Calculated properties

[SevenNet-0 (machine-learned potential)] Be3Zn3Se5Te in P3m1: bulk modulus = 63 GPa
[PET-OMAD-S (machine-learned potential)] ordered ScSe₀.₂S₀.₈ in Immm, #71: bulk modulus = 99 GPa